compound  symmetry  case  theory  surface energy [J/m²]
orthorhombic BiCuSe₂(0 0 1)  Pnma  Se-terminated, with Cu beneath  r²SCAN+rVV10  0.33